Formula & System & Theory & Remark & E$_{ad}$ (negative values indicate attraction to the surface) [eV] \\
\hline
HCl adsorbed on silanol-terminated α-cristobalite SiO$_2$(101), 4.9 single (non-geminal) silanols per nm² & 0.61 intact molecules per nm² & HSE06-D3//r2SCAN+rVV10 & the same calculation in r2SCAN+rVV10 missed its lab check & -0.45 \\